First-principles data

| crystal | space group | system | theory | valence band maximum below the vacuum level [eV] |
|---|---|---|---|---|
| Cu4TiS4 | I-42m | (001) surface | DFT-r2SCAN | 5.80 |
| cubic CoZrF6 | Fm-3m | (100) surface | DFT-r2SCAN | 6.75 |
| olivine-type Mg2SnS4 | - | (1 0 0)-oriented surface | DFT-r2SCAN | 6.86 |
| NaSi2N3 | Cmc2_1 | (1 1 0)-oriented surface | r2SCAN+rVV10 | 4.57 |
| ZrGeO4 | I41/a | (001) surface | DFT-r2SCAN | 7.82 |
| NaNbS6 | Cc | (0 1 0)-oriented surface | r2SCAN+rVV10 | 5.11 |
| chalcopyrite LiInSe2 | - | (1 1 0)-oriented surface | r2SCAN+rVV10 | 6.22 |
| MgHgO2 | R-3m | (01-12)-oriented surface | DFT-r2SCAN | 6.08 |